formula & space group & method & unit-cell edge length a [angstrom] & unit-cell parameter c [angstrom] \\
\hline
W$_{2}$CSi & P6$_{3}$/mmc & PBE & 3.130 & 12.26 \\